DFT results

| formula | space group | theory | result |
|---|---|---|---|
| monoclinic IrAcF7 | P21 | r2SCAN meta-GGA | field gradient Vzz (Ir) -44.2 ×10²¹ V/m²; field gradient's asymmetry (Ir) 0.01; quadrupole coupling size (Ir) 872 MHz; highest NQR line (Ir) 436 MHz |
| hexagonal Cu2Pt3Sr | P6/mmm | r2SCAN meta-GGA | field gradient Vzz (Pt) -26.6 ×10²¹ V/m²; field gradient's asymmetry (Pt) 0.69 |
| monoclinic UY2K2Te6 | C2/m | r2SCAN+rVV10 | field gradient Vzz (K) -0.81 ×10²¹ V/m²; field gradient's asymmetry (K) 0.06; field gradient Vzz (Y) 0.21 ×10²¹ V/m²; field gradient's asymmetry (Y) 0.33 |
| orthorhombic AuLaSrO3 | Cmcm | r2SCAN meta-GGA | field gradient Vzz (Au) -56.1 ×10²¹ V/m²; field gradient's asymmetry (Au) 0.11; quadrupole coupling size (Au) 743 MHz; highest NQR line (Au) 372 MHz |
| hexagonal Ga9Ir2Ca | P6/mmm | r2SCAN meta-GGA | field gradient Vzz (Ir) 4.61 ×10²¹ V/m²; field gradient's asymmetry (Ir) 0.00 |
| C14H12Cl3N5Os | C2/c | r2SCAN+rVV10 | field gradient Vzz (Os) 37.6 ×10²¹ V/m²; field gradient's asymmetry (Os) 0.72; quadrupole coupling size (Os) 783 MHz; highest NQR line (Os) 424 MHz |
| MgMn2AuN | P4/mmm | r2SCAN meta-GGA | field gradient Vzz (Au) -9.58 ×10²¹ V/m²; field gradient's asymmetry (Au) 0.00; quadrupole coupling size (Au) 127 MHz; highest NQR line (Au) 63.4 MHz |
| Ti5Ir3 | P63/mcm | r2SCAN meta-GGA | field gradient Vzz (Ir) 8.26 ×10²¹ V/m²; field gradient's asymmetry (Ir) 0.19; quadrupole coupling size (Ir) 163 MHz; highest NQR line (Ir) 82.0 MHz |
| Ba2PtZn3 | Fmmm | r2SCAN meta-GGA | field gradient Vzz (Pt) 21.6 ×10²¹ V/m²; field gradient's asymmetry (Pt) 0.34 |
| Ba3SrIrO6 | R-3c | r2SCAN meta-GGA | field gradient Vzz (Ir) -29.1 ×10²¹ V/m²; field gradient's asymmetry (Ir) 0.40; quadrupole coupling size (Ir) 574 MHz; highest NQR line (Ir) 294 MHz |
| tetragonal Ir4TbB4 | P42/n | r2SCAN meta-GGA | field gradient Vzz (Ir) 11.7 ×10²¹ V/m²; field gradient's asymmetry (Ir) 0.85; quadrupole coupling size (Ir) 230 MHz; highest NQR line (Ir) 128 MHz |
| orthorhombic AuPtPdMg | Pmmm | r2SCAN meta-GGA | field gradient Vzz (Pt) -8.81 ×10²¹ V/m²; field gradient's asymmetry (Pt) 0.14; field gradient Vzz (Au) -11.6 ×10²¹ V/m²; field gradient's asymmetry (Au) 0.69 |